Compound, Case, Functional, Remark, Position of the +1/0 charge transition level relative to the valence-band maximum of 4H-SiC [eV], Energy of the 4H-SiC CBM above the +1/0 transition level [eV], Thermodynamic transition level ε(+1/0) relative to the valence band maximum of amorphous SiO2 [eV], "Thermodynamic transition level (+1/0), energy below the conduction band minimum of amorphous SiO2 [eV]", Position of the 0/-1 charge transition level relative to the valence-band maximum of 4H-SiC [eV], Energy of the 4H-SiC CBM above the 0/-1 transition level [eV]
near-interface Si dangling bond with two C and one N back-bonds at nitrided SiO2 on 4H-SiC(11-20), 0.7 Å on the 4H-SiC side of interface 1, hybrid DFT (HSE06), one site in one model; this method failed its lab check, 1.39, 1.74, 3.92, 3.55, 2.76, 0.37